First-principles data

formula & symmetry & case & functional & remark & result \\
\hline
the reaction NH* → H* + N* on Rh(211) precovered with 9.4 NH per nm² & - & 1.07 nm² cell & harmonic transition-state theory on optB88-vdW//rev-vdW-DF2 & the same calculation in rev-vdW-DF2 missed its lab check on clean surfaces' barriers; the layer rearranges into a higher form than its reference, and a lower one may exist & common logarithm of the rate constant of the back reaction in s⁻¹ per site, at 300 °C and unit coverages 8.5 \\
amorphous oxide with a metal composition of In:Ga:Zn = 3:2:1 & - & O atom (bonded to 1 In and 2 Ga; 2.64 Å from the defect) at an O vacancy holding one H (charge +1; as H on metal; the missing O was bonded to 1 In, 2 Ga and 1 Zn; nearest metals Ga at 1.8 Å, In at 2.0 Å, Ga at 2.6 Å, Zn at 3.1 Å and Ga at 3.2 Å) & r2SCAN meta-GGA & such values missed their lab check; a learned potential made the glass & ¹⁷O quadrupolar coupling constant C_Q 3.91 MHz; quadrupole asymmetry parameter η 0.85 \\
clean GaAs(110) & - & reaction AsH3(g) → AsH2* + H* (dissociative adsorption; AsH2 goes to the Al atom and H to the As atom) at two bonded surface atoms (bare Al and bare As), 1.35 nm² cell & transition-state theory on rev-vdW-DF2//r²SCAN+rVV10 & r2SCAN+rVV10 missed its lab check on barriers; a higher saddle may lie on the way & log10 of the reaction rate per free site in s⁻¹ from the gas at 1 Torr and 400 °C 0.2; log10 of the reaction rate per free site in s⁻¹ from the gas at 1 Torr and 550 °C 0.7; log10 of the reaction rate per free site in s⁻¹ from the gas at 1 Torr and 700 °C 1.1; log10(k/s⁻¹) from the adsorbed state at 400 °C 6.1; log10(k/s⁻¹) from the adsorbed state at 550 °C 7.4; log10(k/s⁻¹) from the adsorbed state at 700 °C 8.2 \\
amorphous oxide with a metal composition of In:Ga:Zn = 2:3:1 & - & 24 In atoms, non-defective cell, melt-quench realization 6 & r2SCAN meta-GGA & not checked against measurements; a learned potential made the glass & SD over atoms of the In 1s chemical shift (initial state) 0.30 eV; lowest initial-state In 1s core-level shift (CLS) with respect to the mean binding energy -0.52 eV; maximum initial-state In 1s CLS (site BE minus the atoms' mean BE) 0.62 eV \\
quartz-type germania & - & Ti incorporated on the Ge sublattice, charge +1, spin 1/2, about C1 symmetry, nucleus: Ge with 4 O at 1.71 to 1.85 Å, 1.85 Å from the atom with the most spin & r²SCAN on HSE06 geometries & a lower, rearranged state exists; the isotropic part lacks core polarization & ⁷³Ge isotropic HF parameter a 11.3 MHz; ⁷³Ge anisotropic hf coupling A$_{aniso}$ (A∥ = A$_{iso}$ + 2A_aniso) 0.38 MHz \\
interstitial fluorine near the interface between amorphous Al$_{2}$O$_{3}$ and the underlying amorphous InGaZn$_{4}$O$_{7}$ & - & amorphous InGaZn$_{4}$O$_{7}$ side of interface 1, depth 7.0 Å, bound to 1 In and 1 Zn in the +1 charge state, 1 In and 1 Zn in the -1 state & HSE06 hybrid DFT & one site in one model; a metastable level; the glass itself may hold the carrier; this method missed its lab check & E(0/-1) − E$_{V}$, with E$_{V}$ of amorphous InGaZn$_{4}$O$_{7}$ 0.89 eV; E$_{CBM}$(a-InGaZn$_{4}$O$_{7}$) − ε(0/-1) 1.58 eV; E(0/-1) − E$_{V}$, with E$_{V}$ of amorphous Al$_{2}$O$_{3}$ 0.55 eV; E$_{CBM}$(a-Al$_{2}$O$_{3}$) − ε(0/-1) 4.89 eV \\
amorphous oxide with a metal composition of In:Ga:Zn = 10:1:1 & - & In atom (neighbours O at 2.09, 2.11, 2.19, 2.25, 2.26 and 2.37 Å; nearest metal Zn at 3.05 Å; 3.0 Å from the defect) at interstitial H (charge +1; as a hydroxyl; nearest metals Zn at 2.5 Å, In at 2.8 Å, In at 2.9 Å, In at 2.9 Å and In at 3.0 Å) & HSE06 ΔSCF on r²SCAN geometries & not checked against measurements; a learned potential made the glass; without the cell's charged background, about 0.2 eV higher per unit of positive charge & In 3d BE shift vs. mean In BE of the defect-free film -0.06 eV \\
neutral complex [Ce(H$_{2}$PO$_{4}$)$_{3}$(H$_{2}$O)$_{6}$] in water & - & tricapped trigonal prismatic, doublet, ligand bound by 3 phosphoryl O, protonated at phosphoryl O ×6; ligand, in any protonation state: phosphate & ωB97M-V/SMD//B3LYP-D4 with no outer waters & - & Ce charge in Knizia's intrinsic atomic orbital scheme 1.40 e; ⟨q$_{IAO}$(H$_{2}$PO$_{4}$)⟩ per ligand -0.75 e; mean IAO partial charge on the H₂O ligands 0.14 e; max q$_{IAO}$(H) 0.436 e; atomic spin population of cerium 1.01 \\
a 2-atom Co cluster on α-cristobalite SiO2(101) with 2.4 OSiMe3 and 2.4 OH per nm² & - & lowest form found, unreacted with the surface & HSE06+D3(BJ)//r²SCAN+rVV10 & the same calculation in r2SCAN+rVV10 missed its lab check; an atom lies within the surface; rests on an intact structure that is metastable against reacting with the surface & E$_{b}$/n relative to isolated gas-phase atoms (positive = bound) 1.23 eV \\
Si$_{2}$H$_{6}$ coadsorbed with acac on Mo(110) (acac preadsorbed at 2.3 nm⁻²) & - & 1.75 nm² cell, acac: acetylacetonate & r²SCAN+rVV10//rev-vdW-DF2 & the same calculation in rev-vdW-DF2 missed its lab check on clean surfaces; it may split as it lands; the layer has a lower arrangement that the search missed & E$_{ads}$ (negative if bound) -2.02 eV \\
cubic STO & Pm$\bar{3}$m, cubic & interstitial Li atom & r2SCAN meta-GGA & - & Bader charge on Li for defect charge state q = +1 0.87 e \\
the reaction Al(Me-amd)(C2H5)* → Al(C2H5)* + Me-amd* on Al-terminated NiAl(100) & - & Me-amd: N,N'-dimethylacetamidinate & RPBE//rev-vdW-DF2 & - & energy barrier for the surface reaction from the adsorbed initial state 0.51 eV \\
polar orthorhombic (Pca21) HfO$_{2}$ with Y on 3.12% of the cation sites and P on 3.12% of the cation sites & - & stress-free, one Hf$_{30}$YPO$_{64}$ SQS, homogeneous ferroelectric reversal along the tetragonal-mediated path & HSE06 on r²SCAN+rVV10 geometries & - & computed energy gap (at the transition state) 6.02 eV \\
rutile (titania) & - & Tc incorporated on the Ti sublattice, net magnetization 1 μB (q = +2), 2 μB (q = +1) & HSE06 hybrid DFT & depends on the cell's size; such values missed their lab check & reorganization energy in charge state +2, from the optimized geometry of charge state +1 0.90 eV; mean number of phonons emitted (Huang–Rhys factor) on relaxing in charge state +2 from the charge +1 geometry 21; effective phonon energy at charge +2, +2/+1 configuration coordinate 35 meV; reorganization energy in charge state +1, from the optimized geometry of charge state +2 0.94 eV; mean number of phonons emitted (Huang–Rhys factor) on relaxing in charge state +1 from the charge +2 geometry 23; effective phonon energy at charge +1, +2/+1 configuration coordinate 34 meV \\
sinoite (disilicon dinitride oxide) & - & Ge incorporated on the Si sublattice, net magnetization 1 μB (q = -1), 0 μB (q = -2) & DD-r²SCAN & one charge is never the lowest (negative U); it has rearranged away from the named sites; the same atoms are lower as another defect & mass-weighted atomic displacement between the relaxed -1 and -2 charge states 10.28 amu^½ Å; maximum displacement of any atom between the q = -1 and q = -2 geometries 1.12 Å \\
amorphous In-Ga-Zn oxide (In:Ga:Zn = 5:1:6) & - & O atom (neighbours In at 2.09 Å (which has 6 O), In at 2.12 Å (3 O), In at 2.17 Å (6 O); 3.52 Å from the defect) at an O vacancy with one H 2.7 Å away (charge -1; as H on metal; the missing O was bonded to 2 In and 2 Zn; the metals nearest to the vacant site are In at 1.7 Å, Zn at 1.9 Å, In at 2.0 Å, Zn at 2.7 Å and Ga at 3.6 Å) & r2SCAN meta-GGA & such values missed their lab check; a learned potential made the glass; it may ionize in a larger cell; metals trap two of the electrons, and in HSE06 such forms are almost never as stable as charge +1 & ¹⁷O quadrupolar coupling constant C_Q 4.42 MHz; quadrupole asymmetry parameter η 0.26 \\